Simulation summary

When an Ag_Al center in wurtzite aluminum nitride (space group P6₃mc) (charge -1, spin 1/2, about C3v symmetry, nucleus: Al with 4 N at 1.84 to 1.91 Å, 4.97 Å from the atom with the most spin, mean of 3 alike) is calculated with PBEsol on HSE06 geometries (remark: the isotropic part lacks core polarization), the isotropic ²⁷Al hyperfine coupling a is 3.46 MHz and the axial ²⁷Al hyperfine coupling b (A∥ = a + 2b) is 1.00 MHz.